Calculated properties

Within ωB97M-V//ωB97X-D3(BJ), the gas-phase ligand exchange ZrCl4 + Si2H6 → ZrHCl3 + SiH3SiH2Cl (remark: not checked against measurements) is found to have an activation enthalpy at 298 K relative to the separated reactants on the singlet surface of 108.9 kJ mol⁻¹.